DFT results

DFT (r2SCAN) predicts that Si incorporated on the N sublattice in wurtzite AlN [No. 186] (net magnetization 3 μB (q = +2), 2 μB (q = +1)) (remark: the spin is unsure; such energies were too low in their lab check) has an E_em for electron capture at q = +2 (vertical, if radiative) of 3.05 eV, an E_opt (vertical), electron photoionization to the conduction band from charge +1 of 4.44 eV, a vertical emission energy for recombination of a valence band hole with the defect in charge state +1 of 0.46 eV and a vertical optical ionization energy, hole to the valence band, initial charge state +2 of 1.86 eV.

ωB97M-V/C-PCM//B3LYP-D4 predicts that aqueous Al-O scission with the HF/H3O⁺ pair as the etchant (AlF2(H2O)-OAl(OH)2(H2O) cluster for Al2O3) (route starting with metal binding of the new group, in 1 M pre-associated etchant with 3 extra explicit solvent waters) (remark: this method missed its lab check; the change with temperature is unreliable; the metal has fewer neighbors than in many solids, so may react far more easily than its film; the metal may hold too few waters; ωB97M-V's barriers on metals are below measured ones; forms with a further bridge, which can be much lower, were left out) has a common logarithm of the transition-state theory (TST) rate per bond per second with 1 molar pre-associated etchant at 80 °C of 5.6.

DFT (r2SCAN) gives an O atom (bonded to 1 In, 1 Ga and 2 Zn; 3.76 Å from the defect) at interstitial H (charge -1; as a hydroxyl; nearest metals Ga at 2.3 Å, Zn at 2.4 Å, Zn at 2.7 Å, Zn at 2.8 Å and In at 3.0 Å) in a-InGaZnO (In:Ga:Zn = 1:3:6) (remark: not checked against measurements; a learned potential made the glass; metals trap two of the electrons, and in HSE06 such forms are almost never as stable as charge +1; without the cell's charged background, about 0.2 eV higher per unit of positive charge; with the core hole its sign may differ) an initial-state chemical shift of the O 1s binding energy from its mean in the defect-free film of 0.43 eV and a defect-induced initial-state shift in the O 1s binding energy of the same atom of 0.11 eV.

ωB97X-D3(BJ) gives the transition state of the gas-phase ligand exchange Cu(dmap)2 + Si2H6 → CuH(dmap) + CH3N(CH3)CH2CH(CH3)OSiH2SiH3 (doublet path; dmap: 1-dimethylamino-2-propoxide) a magnitude of ν_imag of 74 cm⁻¹, a Cu–Si bond length (additional bond between the reactants) of 2.83 Å, a bond order (Mayer) of the additional Cu···Si bonding interaction between the reactants of 0.16, a net Hirshfeld charge on the first reactant moiety of 0.33 e and an integrated spin density on the atoms of reactant 1 of 0.97.